Simulation summary

* Ag2CaTe2 (P-3m1): r²SCAN+rVV10 formation energy -0.80 eV/atom
* FeGa2Se4 (I-4): r2SCAN formation energy -0.61 eV/atom